DFT results

optB88-vdW//r2SCAN+rVV10 gives the reaction [C2H5S]* + Ru(EtCp)2 → EtCp* + [C2H5S]Ru(EtCp) (Ru(EtCp)2 = bis(ethylcyclopentadienyl)ruthenium) at a full inhibitor layer of ethanethiol (bound by EtSH → C2H5S* + ½ H2; 6.3 per nm²) on pristine Ru(0001) (1.57 nm² cell) (remark: not checked against measurements; a structure isn't fully relaxed; an inhibitor lifts off the surface, over an unknown barrier; from a constrained structure, not a true saddle) a transition-state energy (relative to the separated reactants) of 4.74 eV and an activation barrier (from the adsorbed state) of 5.61 eV.
HSE06 gives the Va_Ga-Ge_Ga associate in β-Ga2O3 in C2/m (charge -1, spin 1/2, on the Ga site with 4 O at a mean 1.84 Å and the Ga site with 4 O at a mean 1.84 Å, about Cs symmetry, nucleus: Ga with 4 O at 1.83 to 1.87 Å, 4.14 Å from the atom with the most spin, mean of 2 alike) (remark: this charge is never the stable one; the isotropic part lacks core polarization) a principal ⁶⁹Ga hyperfine value (smallest in size) of -4.07 MHz, a principal ⁶⁹Ga hyperfine value (middle in size) of -5.98 MHz and a principal ⁶⁹Ga hyperfine value (largest in size) of -6.53 MHz.
r2SCAN gives an In atom (bonded to 5 O; to 6 O without the defect; 2.49 Å from the defect) at an O vacancy holding one H (charge -1; as H on metal; the missing O was bonded to 3 In and 1 Ga; nearest metals Ga at 1.6 Å, In at 2.3 Å, In at 2.6 Å, In at 3.0 Å and In at 3.6 Å) in amorphous In-Ga oxide (In:Ga = 3:1) (remark: such values missed their lab check, which had only other elements; a learned potential made the glass; it may ionize in a larger cell; metals trap two of the electrons, and in HSE06 such forms are almost never as stable as charge +1) a quadrupole coupling C_Q of ¹¹⁵In of 277 MHz and a field-gradient asymmetry η of 0.67.
ωB97M-V//r2SCAN+rVV10 predicts that Si2H6 on an initially clean (10-10) surface of AlN (coverage 1.08 per nm², intact) (remark: not checked against measurements; at best metastable, as a reacted form is lower in r2SCAN+rVV10) has an adsorption energy (negative if bound) of -0.88 eV.
ωB97M(2)//PBE0-D3(BJ) gives the gas-phase reaction Ti(NMe2)(OiPr)3 → Ti(OiPr)3 + NMe2 (remark: not checked against measurements) a bond dissociation enthalpy at 298 K of 307.0 kJ/mol.
ωB97M-V/SMD//B3LYP-D4 predicts that the third transition state in the aqueous oxidation of the Si-Ge bond of SiH2(OH)-Ge(GeH3)3 (a cluster model of SiGe) by H2O2 (3 further explicit waters, etchant at 1 mol/L, multistep oxidation; at this point: Ge-O forms, Si-Ge breaks, O-O breaks and H transfer) has a Si-Ge Wiberg bond order (bond to the leaving group) of 0.67, an intrinsic atomic orbital charge on the central Si of 1.03 e and an intrinsic atomic orbital charge on the leaving Ge of -0.17 e.
rev-vdW-DF2 predicts that Co(tmeda)Cl2 + AlH(CH3)2 → Co(tmeda)Cl + AlH(CH3)2Cl with each species adsorbed on Al/Co-terminated CoAl(110) (tmeda: tetramethylethylenediamine) (remark: this method missed its lab check; only an estimate, as no saddle converged; further bonds break past the saddle) has an activation barrier from the separately adsorbed reactants of 0.23 eV.
transition-state theory on rev-vdW-DF2//r2SCAN+rVV10 gives the reaction O-H* + MoCl5 → O-MoCl4* + HCl at a full inhibitor layer of (dimethylamino)trimethylsilane (bound by SiMe3(NMe2) + H* → SiC3H9* + C2H7N; 2.8 per nm²) on amorphous SiO2 surface with an OH density of 4.1 nm⁻² (1.45 nm² cell, gas at 10 Pa) (remark: not checked against measurements; an unconfirmed saddle; one patch of a glass that a learned potential made; the separated products may be too high; the slab has a lower form; with estimated vibrations) a log10 of the net rate per site in s⁻¹, ignoring competing reactions (250 °C) of -19.2, a log10 of the net rate per site in s⁻¹, ignoring competing reactions (400 °C) of -15.1 and a log10 of the net rate per site in s⁻¹, ignoring competing reactions (550 °C) of -12.4.